When the cubic VN(100)/rhombohedral RbErS2(10-14) interface, coincidence cell 2 is calculated with r2SCAN+rVV10, the shortest film–substrate distance is 2.29 Å and the interface dipole (ID) is 0.675 eV.
We ran r2SCAN+rVV10 on the tetragonal BiOI(001)/cubic InP(110) interface and found that its work of separation per unit area is 0.253 J m-2, its shortest film–substrate distance is 3.50 Å and its interface dipole (ID) is -0.397 eV.